Simulation summary

According to LDA, Ba₂SrCu₆Ga₃ (C2/m, no. 12) (remark: doubtful: it includes the strain energy of another functional's geometry) has a ΔE_mix vs. R-3m BaCu₂Ga and R-3m SrCu₂Ga of 3.056 meV/atom.